r2SCAN run on Ba₆PdCu (space group P3̄1c) finished: net magnetization = 0.1 Bohr magnetons per atom
r2SCAN run on Fe3Zn5 (space group Cmmm) finished: 3d-projected electron count per Fe site in the occupied bands = 6.9, E_F-referenced center of mass of the occupied Fe 3d partial DOS = -2.52 eV, 3d-projected electron count per Zn site in the occupied bands = 10, E_F-referenced center of mass of the occupied Zn 3d partial DOS = -7.68 eV
r2SCAN run on Ca₃NiAl₃Sn₂ (space group P6̄2m) finished: atomic volume = 22 Å³ per atom
r2SCAN run on Er₃Si₃O₁₀F (space group P2₁/c) finished: electron density-of-states effective mass = 0.49 m0, effective conduction band density of states (300 K) = 8.5e+18 cm^-3, gap to the next-higher conduction band = 0.55 eV, hole eff. mass = 7.1 m0, hole DOS mass m_dh = 11 m0, 300 K effective density of valence-band states N_V = 9e+20 cm^-3